Computed values

| crystal | system | method | remark | PE vs. resting slab + distant projectile [eV] |
|---|---|---|---|---|
| bare (100) face of W | one impact of a neutral 25 eV He atom, incident along the normal, on a line that passes 1.08 Å from W at the top and 1.44 Å from W 1.5 Å below the top, slab at 0 K, at the moment of the greatest force on the projectile | RPBE on r2SCAN geometries | not checked against measurements; one trajectory, not a mean | 18.09 |
| bare monoclinic HfO2(-111) | one impact of a neutral 50 eV Ar atom, incident along the normal, aimed at a point 0.1 Å from the highest Hf atom, on a line that passes 1.69 Å from O at the top and 0.10 Å from Hf 0.9 Å below the top, slab at 0 K, at the moment of the greatest force on the projectile | r2SCAN meta-GGA | not checked against measurements; the pseudopotentials make the closest collision's repulsion too high; one trajectory, not a mean | 41.36 |
| amorphous SiO₂ with free OH at a surface density of 1.4 groups/nm² | one impact of a neutral 25 eV Ar atom, incident along the normal, aimed at a point 0.1 Å from the highest Si atom, on a line that passes 1.28 Å from O at the top and 1.96 Å from H 0.1 Å above the top, slab at 0 K, at the moment of the greatest force on the projectile | r2SCAN+rVV10 on r2SCAN geometries | not checked against measurements; one trajectory, not a mean; a learned potential made the glass | 11.87 |
| bare (111) face of Pt | one impact of a neutral 6.8 eV Xe atom, incident angle 45° (0° = normal), undeflected path 1.61 Å from one Pt and 0.84 Å from a second, both in the topmost layer, sample at 0 K, frame with the highest force on the projectile | r2SCAN meta-GGA | not checked against measurements; one trajectory, not a mean | 2.27 |